Compound  Symmetry  Case  Method  Vibrational energy ħω of S in the fixed host (lowest of three modes) [meV]  Vibrational energy ħω of S in the fixed host (middle of three modes) [meV]  Vibrational energy ħω of S in the fixed host (highest of three modes) [meV]
cobalt monosilicide  P2_13  bound S–vacancy pair, with the vacancy on the Co site,, sulfur with 3 Co and 5 Si in its coordination shell  r2SCAN  32  35  42